Calculated properties

According to DFT (PBE), a (1 0 0)-oriented surface of tetragonal SrCaTi2O6 in I-42m, #121 (8.1 Å thick) (remark: doubtful: it includes the strain energy of another functional's geometry) has a surface energy of 0.9 J/m2.

At the MACE-MPA-0 (machine-learned potential) level, a (0 0 1)-oriented surface of cattierite (cobalt disulfide) (10.8 Å thick) shows a surface energy of 0.4 J/m2.

At the DFT (PBE) level, a (11-20)-oriented surface of trigonal In3NPAs in P3m1, #156 (8.1 Å thick) shows a surface energy of 0.3 J/m2.

According to DFT (PBE), a (1 1 0)-oriented surface of sphalerite zinc telluride (17.3 Å thick) (remark: doubtful: it includes the strain energy of another functional's geometry) has a surface energy of 0.3 J/m2. When it is measured, the surface energy is 0.56 J/m² ((110) face, fracture energy, fracture experiments).

At the PET-OMAD-S (machine-learned potential) level, the (100) surface of Mg2SnSiN4 in I-4 (9.5 Å film) shows a surface energy of 2.9 J/m2.

According to PET-OMat-S (machine-learned potential), a (11-20)-oriented surface of trigonal cadmium tin phosphide in P3m1, #156 (4.1 Å thick) has a surface energy of 0.4 J/m2.

At the DFT (r2SCAN) level, a (11-20)-oriented surface of rhombohedral cesium oxide in R-3m, #166 (8.5 Å thick) (remark: doubtful: it includes the strain energy of another functional's geometry) shows a surface energy of 0.2 J/m2.

According to PET-OMat-S (machine-learned potential), a (1 0 0)-oriented surface of orthorhombic TiVO4 in Cmmm, #65 (6.4 Å thick) has a surface energy of 0.2 J/m2.

According to CHGNet 0.3.0+D3(BJ) (machine-learned potential), a (11-20)-oriented surface of wurtzite indium phosphide in P63mc, #186 (6.2 Å thick) has a surface energy of 0.4 J/m2. In experiments on InP (F-43m), the surface energy is 0.86 J/m² (single crystal, (110) face, indentation bend fracture).

At the DFT (PBE) level, a (1 0 0)-oriented surface of monoclinic WMoGe2Si2 in C2/m, #12 (12.1 Å thick) shows a surface energy of 1.8 J/m2.

At the MACE-MPA-0 (machine-learned potential) level, a (1 1 0)-oriented surface of antifluorite rubidium selenide (5.7 Å thick) shows a surface energy of 0.2 J/m2.

According to DFT (PBEsol), a (11-20)-oriented surface of rhombohedral B2NP in R3m, #160 (4.3 Å thick) has a surface energy of 1.1 J/m2.

At the PET-OMAD-S (machine-learned potential) level, the (010) surface of C54 TiSi2 in Fddd (6.1 Å film) shows a surface energy of 2.1 J/m2.

At the DFT (r2SCAN) level, a (1 1 1)-oriented surface of cubic dicalcium silicide (16.6 Å thick) shows a surface energy of 0.5 J/m2.

At the PET-OMAD-S (machine-learned potential) level, a (11-20)-oriented surface of trigonal ordered MgS0.5Se0.5 in P3m1, #156 (6.2 Å thick) shows a surface energy of 0.5 J/m2.

According to DFT (r2SCAN), a (1 0 0)-oriented surface of tetragonal RuIrO4 in P-421m, #113 (4.5 Å thick) has a surface energy of 2.0 J/m2.

According to DFT-LDA, a (1 0 0)-oriented surface of orthorhombic PdNiGe2 in Pmn21, #31 (3.5 Å thick) (remark: doubtful: it includes the strain energy of another functional's geometry) has a surface energy of 1.6 J/m2.

At the DFT (r2SCAN) level, a (1 0 0)-oriented surface of chalcostibite copper antimony disulfide (6.0 Å thick) shows a surface energy of 0.5 J/m2.

According to DFT (PBE), the (110) surface of Pb6S3SeTe2 in P2/m (7.6 Å film) has a surface energy of 0.3 J/m2.

At the DFT-LDA level, the (001) surface of W2MoSi6 in C222 (19.7 Å film) shows a surface energy of 2.3 J/m2.

According to MEAM (force field), a (1 0 0)-oriented surface of tetragonal FeCoNi in I4mm, #107 (4.9 Å thick) has a surface energy of 2.1 J/m2.

According to DFT-LDA, a (0 0 1)-oriented surface of alpha-cristobalite silica (8.6 Å thick) has a surface energy of 2.3 J/m2. When SiO2 (phase not stated) is measured, the mean surface energy is 0.2577 J/m² (powder, filler surface in air, sum of dispersion and polar components, gravimetric wetting measurement).

At the DFT (PBEsol) level, a (0001)-oriented surface of hexagonal close-packed lithium (20.0 Å thick) shows a surface energy of 0.5 J/m2.

At the MACE-MPA-0 (machine-learned potential) level, a (11-20)-oriented surface of rhombohedral Li4Ag2InBi in R3m, #160 (7.0 Å thick) shows a surface energy of 0.5 J/m2.

At the MACE-MPA-0 (machine-learned potential) level, a (0 0 1)-oriented surface of cubic NaBiSe2 in Fd-3m, #227 (9.1 Å thick) shows a surface energy of 0.2 J/m2.

According to DFT (r2SCAN), a (1 0 0)-oriented surface of tetragonal ordered In0.6Al0.4P in I-4m2, #119 (4.0 Å thick) (remark: doubtful: it includes the strain energy of another functional's geometry) has a surface energy of 0.7 J/m2.

At the EAM (force field) level, a (11-20)-oriented surface of trigonal PdNi2 in P-3m1, #164 (5.2 Å thick) shows a surface energy of 1.8 J/m2.

According to DFT (r2SCAN), a (1 1 0)-oriented surface of tetragonal ordered Ta0.5Nb0.5Ru in P4/mmm, #123 (8.6 Å thick) has a surface energy of 2.5 J/m2.

At the PET-OMat-S (machine-learned potential) level, a (0 0 1)-oriented surface of B20 manganese monosilicide (6.8 Å thick) shows a surface energy of 2.1 J/m2.

According to PET-MAD-S 1.6 (machine-learned potential), the (010) surface of GeSi2N4 in P21/m (6.0 Å film) has a surface energy of 2.6 J/m2.

At the DFT (r2SCAN) level, a (0001)-oriented surface of hexagonal sodium antimonide in P63/mmc, #194 (14.3 Å thick) shows a surface energy of 0.3 J/m2.

At the SevenNet-0 (machine-learned potential) level, a (1 0 0)-oriented surface of monoclinic Sc5AlN6 in C2/m, #12 (14.2 Å thick) shows a surface energy of 2.2 J/m2.